Computed values

Calculations on an O atom (in HO2; bonded to H and O; donating an H bond to O) of reacted O3 (split into OH (with H from the slab, on Si) and HO2 (with H from the slab, on Si)) on α-cristobalite SiO2(101) containing 4.9 Si–H bonds per nm² (coverage 0.61 per nm²) with r2SCAN ΔSCF on r2SCAN+rVV10 geometries (remark: its lab check passed, but had no case like this; other products may be lower) yield an initial-state part of the O 1s shift (relative to the substrate's own line) of 1.37 eV.
Calculations on an O atom (in HO2; bonded to O, and to 2 Zn of the surface) of the adsorbed product of the step OH* + H2O2 → OOH* + H2O on (0001)-oriented wurtzite-phase ZnO, surface-hydroxylated to 5.6 bridging OH groups/nm² (coverage 0.92 per nm²) with r2SCAN ΔSCF on r2SCAN+rVV10 geometries (remark: not checked against measurements; the slab has an unscreened polarization field; the product may have lower forms) yield an initial-state part of the O 1s shift (relative to O bonded to H and O in gaseous H2O2) of -2.89 eV.
Calculations on an O atom (bonded to C, and to 2 La of the surface) of intact adsorbed acetic acid on unfunctionalized (0001) face of hexagonal La2O3 (coverage 0.83 per nm²) with r2SCAN ΔSCF on r2SCAN+rVV10 geometries (remark: not checked against measurements; at best metastable, as a reacted form is lower) yield an initial-state part of the O 1s shift (relative to O bonded to C in gaseous AcOH) of -1.16 eV.